DFT results

Hf3La2N6 [I4/mmm, tetragonal] by DFT (r2SCAN) => formation energy -1.63 eV/atom